Calculated properties

1. Sr2CrSbO6 [R-3]: DFT-r2SCAN theoretical band gap 1.88 eV
2. Na2ZnSiTe4 [I-4, tetragonal]: r²SCAN+rVV10 theoretical band gap 1.84 eV
3. Rb3TlCl4 [R-3m]: r²SCAN+rVV10 theoretical band gap 4.10 eV
4. Sb2(AsO4)(PO4) [Pm], start: r²SCAN: GW (G0W0 from r²SCAN) theoretical band gap 5.73 eV
5. Rb2MnBr4 [I4/mmm, tetragonal]: r²SCAN+U+rVV10 theoretical band gap 3.99 eV
6. Ac2SnTe4Se3 [Ama2, orthorhombic]: r²SCAN+rVV10 theoretical band gap 0.00 eV
7. Pb2In2IBr5 [P1, triclinic]: DFT-HSE06 theoretical band gap 2.86 eV
8. Ag3Sn [I4/mmm, tetragonal]: DFT-r2SCAN theoretical band gap 0.00 eV [expt.: Ag3Sn (Pmmn): band gap = 0 eV (a metal, no gap)]
9. CuMgVO4 [Cmcm]: DFT-HSE06 theoretical band gap 2.63 eV
10. HfS [Fm-3m, cubic]: DFT-r2SCAN theoretical band gap 0.00 eV
11. SrSnN [P4/nmm]: DFT-PBEsol theoretical band gap 0.00 eV
12. wülfingite (Zn(OH)2): G0W0 with spin-orbit coupling theoretical band gap 6.16 eV
13. LiBrO3·H2O [P1, triclinic]: rev-vdW-DF2 theoretical band gap 3.80 eV
14. TiBr2Cl4 [P1, triclinic]: DFT-HSE06 theoretical band gap 2.29 eV
15. AuI2Cl [P-421m]: DFT-HSE06 theoretical band gap 1.39 eV
16. Ca2CSb [I4/mmm, tetragonal]: DFT-HSE06 theoretical band gap 1.11 eV